Simulation summary

formula, space group, system, theory, remark, q_Bader(I) [e], Bader atomic volume of iodine [Å3]
platinum, No. 225, "I_i center, minimum-energy I site, 9 Pt in the coordination shell, with Pt dislodged from host lattice sites", DFT-r2SCAN, "run without spin, though r2SCAN would give the crystal moments", 0.72, 15.6